First-principles data

When an In atom (neighbours O at 2.13, 2.15, 2.15 and 2.19 Å; H at 2.01 Å; nearest metal Zn at 3.01 Å; 1.67 Å from the defect) at an O vacancy holding one H (charge -1; as H on metal; the missing O was bonded to 3 In; nearest metals In at 1.7 Å, In at 2.0 Å, In at 2.3 Å, In at 2.9 Å and Zn at 3.4 Å) in amorphous InZnO_x (In/Zn = 5/1) is calculated with HSE06 on r²SCAN geometries (remark: such values missed their lab check, which had only other elements; a learned potential made the glass; the structure isn't a minimum in HSE06; it may ionize in a larger cell; metals trap two of the electrons, and in HSE06 such forms are almost never as stable as charge +1), the quadrupole coupling C_Q of ¹¹⁵In is 345 MHz and the field-gradient asymmetry η is 0.26.